Calculated properties

(010)-oriented SnGeSb2Te5 surface (#8), thickness t = 6.2 Å by HSE06 => calculated minimum direct energy gap 1.133 eV
In4Sb3As (P-43m), neutral Sb vacancy, 32-atom cell, from the pure elements by PBE (remark: doubtful) => formation energy E_f 1.96 eV
ScAlAs2 (#166) by MACE-MPA-0 (machine-learned potential) => E_f -0.69 eV per atom
Th2Al (#140) by PET-MAD-S 1.6 (machine-learned potential) => volume 28.3 Å3/atom
InGa2Al2N5 (Cm) by r2SCAN+rVV10 => CBM effective mass 0.21 m₀
(110)-oriented Ti2TaWN2 surface (#99), thickness t = 8.6 Å by PBEsol => electron work function 3.84 eV
ordered Si0.125Ge0.875 (#215) by PBEsol => shear modulus (VRH average) 50.47 GPa, VRH Young's modulus 122.8 GPa, ΔE_mix vs. Fd-3m Si and Fd-3m Ge 8.162 meV per atom, isotropic Poisson ratio (VRH) 0.216, estimated Vickers hardness (empirical correlation) 7.622 GPa, longitudinal acoustic velocity (polycrystalline average) 5.315 km/s
2H-WS2, V_S^× defect, +2.4% biaxial (0001) strain, 24-atom supercell, W-rich conditions by r2SCAN+D3(BJ) => formation energy E_f 2.38 eV
(11-20)-oriented ordered Sc0.25In0.5Ga0.25N surface (#166), thickness t = 6.4 Å by r2SCAN (remark: doubtful: it includes the strain energy of another functional's geometry) => surface energy γ 1.86 J/m2
ordered W0.5Mo0.5STe (#187), Al_Mo defect, site fraction 1/4 by optB88-vdW => ΔE_sub 1.43 eV
HfZr3Se2S6 (C2) by PBEsol (remark: doubtful: it includes the strain energy of another functional's geometry) => E_f -1.41 eV per atom
(010)-oriented HfNbN2 surface (#12), thickness t = 7.7 Å by PBEsol => electron work function 3.99 eV
SrCaTiSnO6 (Pmmm) by rSCAN (remark: doubtful) => hole effective mass m_h* harmonically averaged over directions 1.162 m₀
(11-20)-oriented InGaNAs surface (#156), thickness t = 3.7 Å by optB86b-vdW => electron affinity χ 3.73 eV
MgZnO2 (P4/mmm) by PBEsol => shear modulus (VRH average) 92.74 GPa, VRH Young's modulus 234.4 GPa, energy of mixing ΔE_mix (reference states: MgO and ZnO, both in space group Fm-3m) -2.157 meV per atom, isotropic Poisson ratio (VRH) 0.264, longitudinal acoustic velocity (polycrystalline average) 7.489 km/s, shear sound speed (polycrystalline) 4.241 km/s
(11-20)-oriented ordered Cd0.25Hg0.25Zn0.5S surface (#156), thickness t = 4.0 Å by PBE => electron affinity χ 3.87 eV
ferroelectric LiTaO3 (R3c), (11-20) surface, 10.3 Å film by PBE (remark: doubtful: it includes the strain energy of another functional's geometry) => surface energy γ 1.21 J/m2
ordered Sb2Se0.5S1.5Te (#6) by PBE+D3(BJ) => CBM effective mass 0.23 m₀
quartz (SiO2) (#154) by HSE06@PBE => calculated largest E_g near the Fermi energy 7.795 eV, calculated energy gap between occupied and unoccupied states 7.795 eV; vs experimental value: band gap = 9.0 eV (quartz, approximate)
ordered NaTa0.5Nb0.5O3 (#5) by PBE (remark: doubtful) => CBM effective mass 2.53 m₀
ordered Zr0.5Ti0.5Si, (100) surface slab, thickness: approx. 10 Å, indexing: ordered cell by PBE => electronic DOS in a window of about ±0.2 eV centered on the Fermi energy 0.575 states/eV per atom
ZrGeO4 (I41/a), (001) surface, 10.7 Å film by PBE0@PBE => calculated band-gap energy 6.33 eV
AlGa5P6 (#8) by HSE06@PBE => calculated band-gap energy 2.33 eV
Bi3SbTe6 (Cm), P substituting for Te (site 3 of 6), 1 in 18 by PBE+D3(BJ) => ΔE_sub 1.20 eV